rhombohedral Mn2Pd4SnSb [R-3m], point defect Pb_Sb, 1 in every 4 substituted; DFT (r2SCAN); DOS within ~0.4 eV of EF: 0.394 states/eV per atom; electron spin polarization in an energy window around EF: -6.82 %; net spin magnetisation per cell: 35.56 μ_B; largest local magnetic moment (spin contribution): 4.324 μ_B
monoclinic CaPbSn2Te3S [C2/m]; DFT (r2SCAN) (remark: doubtful: the cell and its end members may not have kept one structure); alloy formation enthalpy from the Imma parent compounds CaPbSn2Te4 and CaPbSn2S4: 63.30 meV/atom